a 6-atom Ag cluster on monolayer WSe2, unreacted with the surface / PBEsol (remark: the same calculation in r2SCAN+rVV10 missed its lab check; the flat form isn't level) / energy of the heaped or upright form less the flat-lying form -0.25 eV
In5 cluster on freestanding monolayer MoS₂ with one in 16 top S atoms missing, unreacted with the surface / PBEsol (remark: the same calculation in r2SCAN+rVV10 missed its lab check; the flat form isn't level) / energy of the heaped or upright form less the flat-lying form -0.01 eV
adsorbed aluminum cluster of 5 atoms on clean distorted cubic TaN(100), unreacted with the surface / PBEsol (remark: the same calculation in r2SCAN+rVV10 missed its lab check; a larger cell may hold a lower, longer shape; a soft, vacancy-free slab, unlike the real crystal) / energy of the heaped or upright form less the flat-lying form 0.14 eV
rhodium cluster (n = 3) on a bare RuO₂(110) substrate, unreacted with the surface / r²SCAN+rVV10 (remark: this method missed its lab check; the slab's magnetism may be an artefact; its magnetic state differs between methods) / energy of the heaped or upright form less the flat-lying form 1.42 eV
clean W-terminated WC(0001) surface with an adsorbed Au_5 cluster, unreacted with the surface / r²SCAN+rVV10 (remark: this method missed its lab check; a larger cell may hold a lower, longer shape) / energy of the heaped or upright form less the flat-lying form 0.67 eV
a 5-atom Sb cluster on bare GaN(10-10), unreacted with the surface / r²SCAN+rVV10 (remark: this method missed its lab check; a larger cell may hold a lower, longer shape) / energy of the heaped or upright form less the flat-lying form 1.05 eV
adsorbed tantalum cluster of 6 atoms on clean monoclinic HfO₂(1̄11), unreacted with the surface / PBEsol (remark: the same calculation in r2SCAN+rVV10 missed its lab check; the flat form isn't level) / energy of the heaped or upright form less the flat-lying form -1.58 eV
Co_2 on α-cristobalite SiO₂(101) with 4.9 F/nm², unreacted with the surface / r²SCAN+rVV10 (remark: this method missed its lab check; the flat form isn't level) / energy of the heaped or upright form less the flat-lying form 0.31 eV
monolayer MoTe₂ with an adsorbed Ir_5 cluster, unreacted with the surface / PBEsol (remark: the same calculation in r2SCAN+rVV10 missed its lab check; the flat form isn't level) / energy of the heaped or upright form less the flat-lying form -1.32 eV
indium cluster (n = 6) on a bare MgO(100) substrate, unreacted with the surface / rev-vdW-DF2 (remark: the same calculation in r2SCAN+rVV10 missed its lab check) / energy of the heaped or upright form less the flat-lying form 0.36 eV
a 5-atom Mo cluster on monolayer 1T-PtSe2, unreacted with the surface / r²SCAN+rVV10 (remark: this method missed its lab check; rests on an intact structure that is metastable against reacting with the surface; the flat form isn't level) / energy of the heaped or upright form less the flat-lying form -1.11 eV
Al2 cluster adsorbed on clean alpha-Al₂O₃(0001), unreacted with the surface / HSE06+D3(BJ)//r²SCAN+rVV10 (remark: the same calculation in r2SCAN+rVV10 missed its lab check) / energy of the heaped or upright form less the flat-lying form -0.22 eV
2-atom Sb cluster on the Ti(0001) surface, unreacted with the surface / PBEsol (remark: the same calculation in r2SCAN+rVV10 missed its lab check; the program warned about an electronic state; the slab's magnetism may be an artefact) / energy of the heaped or upright form less the flat-lying form 3.71 eV
2-atom Pt cluster on the Ag(111) surface, unreacted with the surface / PBEsol (remark: the same calculation in r2SCAN+rVV10 missed its lab check) / energy of the heaped or upright form less the flat-lying form 2.08 eV
6-atom Pt cluster on the Al(111) surface, unreacted with the surface / r²SCAN+rVV10 (remark: this method missed its lab check; a larger cell may hold a lower, longer shape; rests on an intact structure that is metastable against reacting with the surface) / energy of the heaped or upright form less the flat-lying form 1.37 eV
gold cluster (n = 4) on a bare ZrN(100) substrate, unreacted with the surface / r²SCAN+rVV10 (remark: this method missed its lab check; the program warned about an electronic state) / energy of the heaped or upright form less the flat-lying form 0.99 eV
5-atom Rh cluster on the Ir(111) surface, unreacted with the surface / r²SCAN+rVV10 (remark: this method missed its lab check; its magnetic state differs between methods) / energy of the heaped or upright form less the flat-lying form 1.08 eV
a 5-atom Ir cluster on bare AlN(10-10), unreacted with the surface / r²SCAN+rVV10 (remark: this method missed its lab check; a larger cell may hold a lower, longer shape) / energy of the heaped or upright form less the flat-lying form 0.00 eV
6-atom Al cluster on the W(110) surface, unreacted with the surface / RPBE (remark: the same calculation in r2SCAN+rVV10 missed its lab check) / energy of the heaped or upright form less the flat-lying form 0.93 eV
6-atom Co cluster on the Cu(100) surface, unreacted with the surface / r²SCAN+rVV10 (remark: this method missed its lab check) / energy of the heaped or upright form less the flat-lying form 0.40 eV
4-atom Mo cluster on the Co(0001) surface, unreacted with the surface / RPBE (remark: the same calculation in r2SCAN+rVV10 missed its lab check) / energy of the heaped or upright form less the flat-lying form 1.09 eV
Mo_6 on monolayer h-BN, unreacted with the surface / rev-vdW-DF2 (remark: the same calculation in r2SCAN+rVV10 missed its lab check) / energy of the heaped or upright form less the flat-lying form -2.89 eV
a 4-atom Ag cluster on Si(111), with one CH3 on each top Si atom, unreacted with the surface / PBEsol (remark: the same calculation in r2SCAN+rVV10 missed its lab check; the flat form may be barely stable, or a saddle) / energy of the heaped or upright form less the flat-lying form -0.22 eV
4-atom palladium cluster supported on bare β-Mo₂N(001), unreacted with the surface / PBEsol (remark: the same calculation in r2SCAN+rVV10 missed its lab check) / energy of the heaped or upright form less the flat-lying form 2.10 eV